Computed values

Pt2CuIn (space group Fm-3m) by r2SCAN meta-GGA → cell volume per atom 15.5 Å^3/atom
ordered Mg0.5Cd0.5Se0.25Te0.75 (space group Fmm2) by r2SCAN meta-GGA → a 9.055 angstrom, unit cell dimension b 9.061 angstrom, lattice parameter c 12.71 angstrom, D_calc 4.683 g cm⁻³, average nearest-neighbor distance 2.690 angstrom
GePtS2Se2 (space group Imm2) by PET-OMat-S (machine-learned potential) → ΔHf -0.32 eV atom⁻¹
RbKSb2S4 (space group C2) by MACE-MPA-0 (machine-learned potential) → ΔHf -0.74 eV atom⁻¹
TiRuAu2 (space group P4/mmm) by LAK → computed band gap 0.00 eV
Pd (space group R-3m) by GFN1-xTB (tight binding) → total energy with respect to the face-centered cubic phase 16.86 meV per atom
YTeF (space group P63mc) by PBEsol+D3(BJ) → c13 37.05 GPa, c33 154.7 GPa, c44 10.81 GPa, Hill-averaged Poisson ratio 0.351, longitudinal wave speed cL in a polycrystal 4.096 km s⁻¹, shear sound speed (polycrystalline) 1.964 km s⁻¹
Rh2B3 (space group P63/mmc) by r2SCAN meta-GGA → ΔHf -0.15 eV atom⁻¹
B2CSe (space group I-42d) by DFT-LDA → Debye temperature from elastic constants 964.9 K
Al2Sc (space group P6/mmm) by DFT (PBEsol) → ΔHf -0.48 eV atom⁻¹ [measured: Al2Sc (Fd-3m): formation enthalpy = -141.6 kJ/mol (reaction calorimetry)]
ε-FeSi (space group P213) by SCAN (remark: doubtful: it includes the strain energy of another functional's geometry) → total energy with respect to the CsCl structure type 50.40 meV per atom
ZnGaScO4 (space group R3m), (0001) in-plane biaxial strain of +1.5%, no out-of-plane cell relaxation by DFT-LDA → energy relative to the unstrained structure 6.729 meV per atom, average in-plane stress (tensile positive) 6.284 GPa